First-principles data

A15 Ta3Si in Pm-3n by r2SCAN → crystal density 14.31 g/cm3, E_coh 7.44 eV atom⁻¹, DOS at the Fermi level 1.154 per eV per atom [measured: Ta3Si (PTi3 type, P42/n): density 14.11 g/cm³]
tetragonal nickel germanide in #129 by r2SCAN → total magnetic moment per atom 0.00 μB per atom